Computed values

gaseous (SiCl3)2O⁻, doublet, anion of: hexachlorodisiloxane by ωB97X-D3(BJ) → minimum Hirshfeld charge on a single Cl atom -0.31 e, most positive Hirshfeld charge on a single Cl atom -0.13 e, minimum Hirshfeld charge on a single Si atom 0.23 e, most positive Hirshfeld charge on a single Si atom 0.40 e, Hirshfeld charge on O -0.38 e, minimum Hirshfeld atomic spin population ρ_s(Cl) 0.00